Task: estimate the RPBE result for diffusion of the Al self-interstitial along the metastable form of the Σ5 (310)[001] symmetric tilt grain boundary in θ-CuAl2 (remark: not checked against measurements; metastable, as the host can rebuild around the defect; the defect's lowest form includes an antisite, and might come apart).
Answer: energy change on moving the defect from bulk CuAl2 to the boundary (negative if energetically favourable) -1.15 eV